Simulation summary

With PBEsol on r2SCAN geometries, we obtain for dissolved Ta in W2C (P-31m) (rich limits set by the pure elements or spontaneous vacancies, ignoring other compounds) (remark: the same calculation in r2SCAN missed its lab check) a Q (V_W mechanism, equilibrium, W-rich, from the most stable site) of 4.96 eV and an activation energy for W-vacancy-mediated diffusion at equilibrium under C-rich conditions, referenced to the most stable site of 4.85 eV.